Computed values

Crystal, Symmetry, Functional, Result
BeSeO3·H2O, P2_12_12_1, r2SCAN meta-GGA, average vibrational frequency of the beryllium atoms 659 cm-1; average vibrational frequency of the hydrogen atoms 1670 cm-1; average vibrational frequency of the selenium atoms 262 cm-1; average vibrational frequency of the oxygen atoms 460 cm-1
Y2O3, R-3c, r2SCAN meta-GGA, average vibrational frequency of the yttrium atoms 194 cm-1; average vibrational frequency of the oxygen atoms 389 cm-1
U2O(PO4)2, Cmce, r2SCAN+U, average vibrational frequency of the uranium atoms 132 cm-1; average vibrational frequency of the phosphorus atoms 647 cm-1; average vibrational frequency of the oxygen atoms 456 cm-1
thiospinel Ni2CoS4, Fd-3m, r2SCAN meta-GGA, average vibrational frequency of the nickel atoms 218 cm-1; average vibrational frequency of the cobalt atoms 202 cm-1; average vibrational frequency of the sulfur atoms 272 cm-1